Calculated properties

hybrid DFT (HSE06) gives neutral V<sub>Te</sub> in Cd<sub>3</sub>ZnSe<sub>3</sub>Te in R3m (32-atom simulation cell) a calculated widest gap near the Fermi level of 2.044 eV and a calculated gap between filled and empty levels of 2.044 eV.